Simulation summary

## La2Rh4GaSn3 (P-4m2)
MGGAC results
DOS within ~0.4 eV of EF: 0.671 states/eV per atom

## Pd14ScZn (P4/mmm), neutral Pd vacancy (V_{Pd}) (site 5 of 5), 32-atom cell, from the pure elements
MS-PBEl results
remark: doubtful: it includes the strain energy of another functional's geometry
defect formation enthalpy ΔHf: 1.44 eV